First-principles data

According to r²SCAN+rVV10, the reaction HfCl4 → HfCl3* + Cl* at a full inhibitor layer of bis(dimethylamino)dimethylsilane (bound by SiMe2(NMe2)2 → SiC6H17N2* + ½ H2; 1.2 per nm²), less one molecule per cell, on bare Pt(111) surface (slab cell with a surface area of 1.67 nm²) (remark: an unconfirmed saddle) has a QTAIM charge of the reacting Pt atom at the transition state of 0.12 e, a QTAIM charge of the reacting Hf atom at the transition state of 2.28 e and a QTAIM charge of the reacting Cl atom at the transition state of -0.41 e.